{"compound": "gaseous In(O2CH)", "system": "name: (formato)indium", "method": "B2GP-PLYP-D3(BJ)//ωB97X-D3(BJ)", "remark": "not checked against measurements", "vertical ionization energy [eV]": 9.28, "adiabatic ionization energy [eV]": 9.15, "vertical electron affinity [eV]": 0.19, "adiabatic electron affinity [eV]": 0.28, "anion vertical detachment energy [eV]": 0.42}
{"compound": "wurtzite AlN", "space_group": "P63mc", "system": "Al on N's site, charge 0, spin 1, about C3v symmetry, nucleus: Al with 3 N at 1.86 to 1.87 Å and 1 Al at 2.32 Å, 2.32 Å from the atom with the most spin, mean of 3 alike", "method": "HSE06", "remark": "the isotropic part lacks core polarization", "principal ²⁷Al hyperfine value (smallest in size) [MHz]": 100, "principal ²⁷Al hyperfine value (middle in size) [MHz]": 100, "principal ²⁷Al hyperfine value (largest in size) [MHz]": 142}
{"compound": "a free-standing (100) film of 7 cation layers cut from polar orthorhombic (Pmn21) HfO2", "system": "indexed on a 3.4 × 5.1 × 3.8 Å cell, bare", "method": "r2SCAN+rVV10", "remark": "not checked against measurements; it may have no barrier to the lower form; only metastable", "polar displacement in the film's middle as a share of the bulk's (along the bulk's direction) [%]": 103, "polar displacement of the cations relative to the anions in the film's middle (in-plane magnitude) [Å]": 0.324, "polar displacement of the cations relative to the anions in the film's middle (out-of-plane magnitude) [Å]": 0.000}
{"compound": "pristine NiAl(110)", "system": "surface Al atom (bonded to 6 Ni and 4 Al, and to B of the adsorbate; level with the adsorbate-free surface's top heavy atom; one of 2 alike) beside reacted B2H6 (split into B2H5 (on Al and Ni) and H (on Ni)), adsorbed at an areal density of 1.08/nm²", "method": "r2SCAN ΔSCF on r2SCAN+rVV10 geometries", "remark": "its lab check passed, but had no case like this; its calibration, in a metal, may not carry over; other products may be lower", "core-level Al 2p3/2 binding energy (from the Fermi level, calibrated to one measured line) [eV]": 72.69}
{"compound": "electron-impact fragmentation of TeO₂ gas into the cation TeO⁺ and the atomic anion O⁻", "method": "ωB97M-V//ωB97X-D3(BJ)", "remark": "not checked against measurements", "thermochemical threshold energy at 0 K [eV]": 11.43}
{"compound": "monoclinic ZrO2", "space_group": "P21/c", "system": "Hg on Zr's site, net spin 0 μB at charge 0 and 1 μB at charge -1, in a metastable form at charge 0", "method": "DD-r2SCAN", "remark": "a lower electronic state was found; one charge is never the lowest (negative U); the host also self-traps holes; such barriers missed their lab check, and real ones can be far lower", "classical capture barrier from the configuration-coordinate curves (hole capture at charge -1) [eV]": 0.00, "Marcus capture barrier (hole capture at charge -1) [eV]": 0.00}
{"compound": "SrPd₂Si₂ (strontium palladium silicide)", "space_group": "I4/mmm", "system": "structure optimized with r2SCAN", "method": "LAK", "product ρλ of resistivity and mean free path (constant mean free path, along a) [×10⁻¹⁶ Ω m²]": 10.8, "product ρλ of resistivity and mean free path (constant mean free path, along c) [×10⁻¹⁶ Ω m²]": 11.7, "product ρλ of resistivity and mean free path (constant mean free path, from the conductivity's mean over directions) [×10⁻¹⁶ Ω m²]": 11.1}
{"compound": "Ca and Zr co-doped wurtzite Al₀.₇₅Sc₀.₂₅N (2.08% and 2.08% of cation sites, respectively)", "system": "no applied stress, one SQS realization with cell contents Al₃₄Sc₁₂ZrCaN₄₈", "method": "HSE06", "remark": "this method missed its lab check", "computed band gap (counting any defect levels) [eV]": 4.70}